With r2SCAN+rVV10 with HSE06 band edges, we obtain for N on Te's site in YCuTe2 in P3m1 (site 1b at 1/3 2/3 0.75, in the growth that favours it most) a formation energy ΔEf with the Fermi level at the center of the bandgap of 1.13 eV. With r2SCAN with HSE06 band edges, we obtain for a Dy-on-Ag antisite in AgDy3GeS7 in P63 (remark: further charges may be stable; 4f levels left out) a (0/2+) CTL above the VBM of 2.29 eV and a (0/2+) CTL below the CBM of 0.63 eV. Calculations on a neutral N vacancy defect in GaLa2N3 in C2/c (4e site (0, 0.6, 0.25), under N-rich conditions) with DFT (r2SCAN) yield an energy of formation of 2.37 eV. Calculations on rutile SnO2 in P42/mnm with DFT (r2SCAN) yield a hull distance of 0.0 meV atom⁻¹, a cohesion energy of 4.85 eV/atom, a calculated density of 6.90 g/cm³ and a formation energy with SOC of -1.861 eV/atom. As measured, it has a cohesive energy of 330 kcal/mol (atomization energy per formula unit), a density of 6.8 g/cm³ (cassiterite, natural mineral, specific gravity) and a formation enthalpy of -577.6 kJ/mol (tetragonal, 298.15 K). With r2SCAN with HSE06 band edges, we obtain for O-site N in TiLa2O5 in Pnma (4c site (0.26, 0.25, 0.38)) a no. of unpaired e⁻ (charge +3) of 0.00, a no. of unpaired e⁻ (charge +2) of 1, a no. of unpaired e⁻ (charge +1) of 0.00, a no. of unpaired e⁻ (charge 0) of 1 and a no. of unpaired e⁻ (charge -1) of 0.00. With r2SCAN+rVV10 with HSE06 band edges, we obtain for Zr vacancy in alpha-ZrI2 in P21/m (site 2e at 0.69 0.25 0.0) (remark: further charges may be stable) a (1-/0) CTL above the VBM of 0.56 eV and a (1-/0) CTL below the CBM of 0.09 eV. With hybrid DFT (HSE06), we obtain for Se-site Br in Ca2SrSe3 in P-3m1 (Wyckoff position 1b at (0, 0, 0.5)) a (0/1+) CTL above the VBM of 2.92 eV and a (0/1+) CTL below the CBM of 0.05 eV. With hybrid DFT (HSE06), we obtain for Ce-site Sc in fluorite CeO2 a metastable (1-/0) CTL above the VBM of 0.79 eV and a metastable (1-/0) CTL below the CBM of 2.73 eV. Calculations on CrCoSe4 in P2/m with r2SCAN+rVV10 yield a computed bandgap in the monolayer limit of 0.00 eV. Calculations on the RhMgF6 (0001) surface in R-3 (outermost layer a half layer of Mg, subsurface 3 F, from the bulk band edges) with DFT (r2SCAN) yield a valence band maximum below the vacuum level of 8.70 eV. With r2SCAN with HSE06 band edges, we obtain for Si-site P in pseudowollastonite-type YSiO2N in C2/c (8f (0.08, 0.17, 0.63), growth conditions giving the lowest defect formation energy) (remark: further charges may be stable; By its imaginary polar vibration the perfect crystal would distort at 0 K, and these numbers are for the undistorted form) a formation energy ΔEf with the Fermi level at the center of the bandgap of -0.13 eV. Calculations on the Al2NbTi3C2 (10-11) surface in P3m1 (outermost layer Nb, subsurface C and, on the other side, outermost layer Al, subsurface Ti and C) with DFT (r2SCAN) yield a mean surface energy γ of 2.32 J m⁻² and a tensile surface stress averaged over both faces and all in-plane directions of 1.5 N/m.